Calculated properties

## CaLaCo4Ge4 (P4/mmm), (101) surface, 11.1 Å film
r²SCAN+rVV10 results
electron work function: 4.5 eV

## PtCu2Al2 (P3m1), (11-20) surface, 4.1 Å film
DFT (r2SCAN) results
electron work function: 4.5 eV

## Sc2PBi (R3m), (11-20) surface, 5.6 Å film
DFT (r2SCAN) results
electron work function: 4.0 eV

## (10-10) AgIr2Mg6 surface (No. 164), 7.9 Å film
DFT (r2SCAN) results
electron work function: 3.8 eV